Task: estimate the r2SCAN+rVV10 result for Sr5Ti4O13:K,Ta (RP structure, 2 K_Sr and 2 Ta_Ti per 2 f.u.) (most stable arrangement identified, C2 cell fully relaxed at 0 GPa) (remark: not checked against measurements).
Answer: average distance from Sr to its bonded neighbors 2.727 angstrom, shortest Sr–ligand distance 2.554 angstrom, Sr-site ECoN 10.7, Δr_max(Sr) from the ideal site 0.12 angstrom, average distance from K to its bonded neighbors 2.751 angstrom and shortest K–ligand distance 2.549 angstrom

Q: What does r2SCAN+rVV10 give for Ca-doped SrTiO3 perovskite (4 Ca replacing Sr per 8 f.u.) (one quasirandom P1 structure, (111) film strained to match the SrRuO3 lattice in plane) (remark: not checked against measurements)?
A: The average distance from Sr to its bonded neighbors is 2.693 angstrom, the shortest Sr–ligand distance is 2.473 angstrom, the Sr-site ECoN is 10.3, the Δr_max(Sr) from the ideal site is 0.16 angstrom, the average distance from Ca to its bonded neighbors is 2.523 angstrom and the shortest Ca–ligand distance is 2.360 angstrom.